Calculated properties

Sm4IrTl (space group F-43m) by r2SCAN meta-GGA => crystallographic density D_x 9.84 g/cm³, energy above the lowest-energy combination of other phases 10 meV atom⁻¹, DOS at the Fermi level 0.69 per eV per atom
ThPtGa (space group P-62m) by r2SCAN meta-GGA => crystallographic density D_x 12.94 g/cm³, energy above the lowest-energy combination of other phases -42 meV atom⁻¹, cohesive energy 5.94 eV atom⁻¹, DOS at the Fermi level 0.35 per eV per atom
double perovskite NaLa2IrO6 by r2SCAN meta-GGA => crystallographic density D_x 7.31 g/cm³, energy above the lowest-energy combination of other phases -24 meV atom⁻¹, cohesive energy 5.82 eV atom⁻¹
wurtsalt ZnZrN2 (space group P3m1) by r2SCAN meta-GGA => crystallographic density D_x 6.24 g/cm³, energy above the lowest-energy combination of other phases -57 meV atom⁻¹, cohesive energy 5.31 eV atom⁻¹
Mn3FeGe2 (space group Ibam) by r²SCAN+rVV10 => crystallographic density D_x 7.04 g/cm³, energy above the lowest-energy combination of other phases 15 meV atom⁻¹, cohesive energy 4.09 eV atom⁻¹, DOS at the Fermi level 0.73 per eV per atom
Sm2MgSe4 (space group Fd-3m) by r2SCAN meta-GGA => crystallographic density D_x 5.17 g/cm³, energy above the lowest-energy combination of other phases 35 meV atom⁻¹
Ti2Sn3O10 (space group P-42_1m) by r2SCAN meta-GGA => crystallographic density D_x 5.93 g/cm³, energy above the lowest-energy combination of other phases 23 meV atom⁻¹, cohesive energy 5.60 eV atom⁻¹
PbLa2S4 (space group I-42d) by r2SCAN meta-GGA => crystallographic density D_x 5.95 g/cm³, energy above the lowest-energy combination of other phases 14 meV atom⁻¹, cohesive energy 5.19 eV atom⁻¹
MgPb3 (space group P-6m2) by r2SCAN meta-GGA => crystallographic density D_x 9.29 g/cm³, energy above the lowest-energy combination of other phases 59 meV atom⁻¹, cohesive energy 2.55 eV atom⁻¹, DOS at the Fermi level 0.49 per eV per atom
In3VO6 (space group Ia-3) by r²SCAN+U => crystallographic density D_x 6.56 g/cm³, energy above the lowest-energy combination of other phases 33 meV atom⁻¹
Pd5Ga2Ge (space group Pbam) by r2SCAN meta-GGA => crystallographic density D_x 10.42 g/cm³, energy above the lowest-energy combination of other phases 44 meV atom⁻¹, cohesive energy 4.31 eV atom⁻¹, DOS at the Fermi level 0.38 per eV per atom
CsSrHg4 (space group P6/mmm) by r2SCAN meta-GGA => crystallographic density D_x 8.13 g/cm³, energy above the lowest-energy combination of other phases 11 meV atom⁻¹, cohesive energy 1.13 eV atom⁻¹, DOS at the Fermi level 0.63 per eV per atom
AgCdInS3 (space group Cm) by r²SCAN+rVV10 => crystallographic density D_x 4.86 g/cm³, energy above the lowest-energy combination of other phases 20 meV atom⁻¹, cohesive energy 3.34 eV atom⁻¹
CaB2C6 (space group Fmm2) by r2SCAN meta-GGA => crystallographic density D_x 2.17 g/cm³, energy above the lowest-energy combination of other phases 42 meV atom⁻¹, cohesive energy 6.89 eV atom⁻¹
KInSe2 (space group Fdd2) by r²SCAN+rVV10 => crystallographic density D_x 4.13 g/cm³, cohesive energy 3.31 eV atom⁻¹
AlSnO3 (space group P-31m) by r2SCAN meta-GGA => crystallographic density D_x 4.66 g/cm³, energy above the lowest-energy combination of other phases 122 meV atom⁻¹, cohesive energy 5.45 eV atom⁻¹